crystal & space group & system & theory & theoretical energy gap [eV] \\
\hline
Sr2ZnSi3 & Cm & - & LDA & 0.00 \\
Al₂GaScN₄ & R3m, #160 & under biaxial strain of +0.75% in the (0001) plane & GGA-PBEsol & 2.65 \\
Cd₃MgSe₂S₂ & Cmm2, #35 & - & HSE06 & 2.21 \\
YCrF6 & Fm-3m & on the lattice of YTiF6 & HSE06 & 5.64 \\